Calculated properties

r2SCAN meta-GGA run on TaNi7 (P-6m2), (0001) surface finished: surface energy = 2.22 J/m²
r2SCAN meta-GGA run on tetragonal Ba3Zr2O7 (I4/mmm), (001) slab finished: surface energy = 0.59 J/m²
r2SCAN meta-GGA run on hexagonal CeIr2B (P6222), (11-22) slab finished: surface energy = 1.70 J/m²
r2SCAN meta-GGA run on tetragonal CaFe4Al8 (I4/mmm), (111) slab finished: surface energy = 1.65 J/m²
r2SCAN meta-GGA run on tetragonal CdZn4Se5 (I-4m2), (101) slab finished: surface energy = 0.48 J/m²
r²SCAN+rVV10 run on cubic Ta3Sn (Pm-3n), (321) slab finished: surface energy = 2.50 J/m²
r²SCAN+rVV10 run on tetragonal AgCu2PTe4 (I-42m), (102) slab finished: surface energy = 0.44 J/m²
r²SCAN+rVV10 run on monoclinic CaSb2F8 (C2/m), (001) slab finished: surface energy = 0.19 J/m²
r²SCAN+rVV10 run on SrPd3Cu2 (P6/mmm), (21-30) surface finished: surface energy = 1.58 J/m²
r2SCAN meta-GGA run on cubic Y3Al3Cr2O12 (Ia-3d), (100) slab (remark: may be polar) finished: surface energy = 1.97 J/m²
r2SCAN meta-GGA run on orthorhombic TbCoC2 (Amm2), (102) slab, without spin polarization finished: surface energy = 1.75 J/m²
r2SCAN meta-GGA run on tetragonal Nb4NiGa (P4/mcc), (001) slab, without spin polarization finished: surface energy = 2.59 J/m²
r2SCAN meta-GGA run on Ca4OsN4 (P-1), (221) surface finished: surface energy = 0.75 J/m²
r2SCAN meta-GGA run on Ag16MnGe7O24 (P1), (011) surface (remark: may be polar) finished: surface energy = 0.73 J/m²
r2SCAN meta-GGA run on orthorhombic TiPtSi (Pnma), (101) slab finished: surface energy = 2.29 J/m²
r2SCAN meta-GGA run on tetragonal B2AsP (I-42d), (110) slab finished: surface energy = 1.83 J/m²